DFT results

- Ni2PdPt (space group C2/m), uniaxial strain ε = +1% along [100]: BLYP average volume per atom 14 Å3/atom